First-principles data

* ZrN (zirconium mononitride) in P63/mmc, -1.5% biaxial strain in the (11-20) plane, other dimensions held: WC density of states within about 0.2 eV of the Fermi level 0.258 states/eV per atom
* MnSb (manganese monoantimonide) in P63/mmc, at 7.5 GPa: GGA-PBEsol density of states within about 0.2 eV of the Fermi level 1.067 states/eV per atom, mean Fermi velocity 2.600 10⁵ m/s, spin polarisation near the Fermi level -54.85 %, largest spin moment on one atom 2.409 μB; vs expt.: MnSb (NiAs type, P63/mmc) at ambient pressure: ordered moment = 3.3 μB (powder, for Mn, 293 K, magnetic form factor extrapolated to zero scattering vector, neutron diffraction)
* MnRuAs in P-62m, +3% biaxial strain in the (0001) plane: LAK density of states within about 0.2 eV of the Fermi level 0.352 states/eV per atom, spin polarisation near the Fermi level 64.04 %, largest spin moment on one atom 4.035 μB, energy relative to the unstrained cell 5.486 meV/atom, mean in-plane stress, positive in tension 1.721 GPa
* TaWC2 in C2/m, -2.25% biaxial strain in the (001) plane: AM05 density of states within about 0.2 eV of the Fermi level 0.356 states/eV per atom
* CoPtNi2Si4 in Pm, +2% biaxial strain in the (001) plane, other dimensions held: GGA-PBEsol density of states within about 0.2 eV of the Fermi level 0.299 states/eV per atom, energy relative to the unstrained cell 13.53 meV/atom, mean in-plane stress, positive in tension 8.347 GPa
* Sn3Si7 in R3m, -3% biaxial strain in the (0001) plane: PW91 (remark: doubtful) density of states within about 0.2 eV of the Fermi level 0.107 states/eV per atom
* NaSnO3 in P4mm: GGA-PBEsol (remark: doubtful: the average over energy may be far from the value at the Fermi level itself, and can even change the other way) density of states within about 0.2 eV of the Fermi level 0.999 states/eV per atom
* ordered Si0.5Sn0.5 in P-3m1: revTPSS (remark: doubtful) density of states within about 0.2 eV of the Fermi level 0.269 states/eV per atom
* simple cubic elemental bismuth in Pm-3m: GGA-PBE density of states within about 0.2 eV of the Fermi level 0.565 states/eV per atom, mean Fermi velocity 16.46 10⁵ m/s
* ThGa in Cmcm: LDA density of states within about 0.2 eV of the Fermi level 0.857 states/eV per atom, mean Fermi velocity 3.942 10⁵ m/s
* GaSbP2 in P3m1: PBE+D3(BJ) density of states within about 0.2 eV of the Fermi level 0.355 states/eV per atom
* Ag2H2PCl in Amm2: PBE+D3(BJ) density of states within about 0.2 eV of the Fermi level 0.069 states/eV per atom